{"formula": "trigonal ordered Al0.125Ga0.875As0.5Sb0.5", "sg": "P3m1, trigonal", "xc": "r²SCAN", "energy of mixing from Ga2AsSb and Al2AsSb in the P3m1 structure [meV/atom]": 7.609}